Computed values

Sr2GaAlSi2 (Pmm2, #25) by anisotropic Eliashberg theory in PBEsol -> superconducting temperature by anisotropic Eliashberg theory 6.2 K
SrCaHg4 (P6/mmm) by anisotropic Eliashberg theory in PBEsol -> superconducting temperature by anisotropic Eliashberg theory 0.8 K
RaAg2 (Fd-3m, #227) by anisotropic Eliashberg theory in PBEsol -> superconducting temperature by anisotropic Eliashberg theory 0.0 K
Mg2Ir3Ge (P-3m1, #164) by anisotropic Eliashberg theory in PBEsol -> superconducting temperature by anisotropic Eliashberg theory 0.0 K
AcReN3 (Pm-3m, #221) by anisotropic Eliashberg theory in PBEsol -> superconducting temperature by anisotropic Eliashberg theory 3.5 K
ZrBeB (P63/mmc, #194) by anisotropic Eliashberg theory in PBEsol -> superconducting temperature by anisotropic Eliashberg theory 1.0 K
KHg2In2 (I4/mmm, #139) by anisotropic Eliashberg theory in PBEsol -> superconducting temperature by anisotropic Eliashberg theory 1.9 K
Re2AlSi2 (I4/mmm, #139) by anisotropic Eliashberg theory in PBEsol -> superconducting temperature by anisotropic Eliashberg theory 1.2 K
YPt3Ge (P4mm) by anisotropic Eliashberg theory in PBEsol -> superconducting temperature by anisotropic Eliashberg theory 0.0 K
Hf2InC MAX phase by anisotropic Eliashberg theory in PBEsol -> superconducting temperature by anisotropic Eliashberg theory 0.0 K
La2BeN2 (I4/mmm, #139) by anisotropic Eliashberg theory in PBEsol -> superconducting temperature by anisotropic Eliashberg theory 12.6 K
BaZnIn3 (I4mm, #107) by anisotropic Eliashberg theory in PBEsol -> superconducting temperature by anisotropic Eliashberg theory 0.2 K
CaLaAl2Si2 (P-6m2, #187) by anisotropic Eliashberg theory in PBEsol -> superconducting temperature by anisotropic Eliashberg theory 4.5 K
Sc2TcBe (Fm-3m, #225) by anisotropic Eliashberg theory in PBEsol -> superconducting temperature by anisotropic Eliashberg theory 2.7 K
CaIn5Sn2 (P4/mmm, #123) by anisotropic Eliashberg theory in PBEsol -> superconducting temperature by anisotropic Eliashberg theory 4.9 K
Ba4PtGa2 (P-3m1) by anisotropic Eliashberg theory in PBEsol -> superconducting temperature by anisotropic Eliashberg theory 0.0 K